Computed values

Task: estimate the LDA result for an ordered Mg0.5Zn0.5O(11-20) slab (R-3m) (film 5.9 angstroms in thickness).
Answer: average nearest-neighbor distance 1.985 Å, film thickness t from the outermost nuclear positions 4.378 Å and minimum distance between any two atoms 1.971 Å

Q: What does PBEsol give for the (10-10) surface of Ti2Ga (P63/mmc) (3.9 Å film)?
A: The average nearest-neighbor distance is 2.590 Å, the film thickness t from the outermost nuclear positions is 2.558 Å and the minimum distance between any two atoms is 2.536 Å.

Task: estimate the PBEsol result for an AuAlTe2(11-20) slab (P3m1) (film 6.6 angstroms in thickness).
Answer: average nearest-neighbor distance 2.646 Å, film thickness t from the outermost nuclear positions 5.313 Å and minimum distance between any two atoms 2.588 Å

Task: estimate the PBEsol result for a Ca3CdO4(110) slab (P4/mmm) (film 11.9 angstroms in thickness).
Answer: average nearest-neighbor distance 2.328 Å, film thickness t from the outermost nuclear positions 9.474 Å and minimum distance between any two atoms 2.316 Å

Q: What does PBEsol give for the (10-10) surface of VMoC2 (R-3m) (3.5 Å film)?
A: The average nearest-neighbor distance is 2.011 Å, the film thickness t from the outermost nuclear positions is 2.120 Å and the minimum distance between any two atoms is 1.966 Å.

Q: What does LDA give for the (010) facet of manganese pyrovanadate (Mn2V2O7) (C2/m) (film 12.8 angstroms in thickness)?
A: The average nearest-neighbor distance is 1.765 Å, the film thickness t from the outermost nuclear positions is 11.50 Å and the minimum distance between any two atoms is 1.691 Å.

Task: estimate the PBEsol result for the (001) facet of bismuth selenochloride (BiSeCl) (Pnma) (film 15.0 angstroms in thickness).
Answer: average nearest-neighbor distance 2.810 Å, film thickness t from the outermost nuclear positions 14.39 Å and minimum distance between any two atoms 2.686 Å

Task: estimate the PBE result for a Ru2Pt(001) slab (Immm) (film 4.1 angstroms in thickness).
Answer: average nearest-neighbor distance 2.553 Å, film thickness t from the outermost nuclear positions 2.499 Å and minimum distance between any two atoms 2.499 Å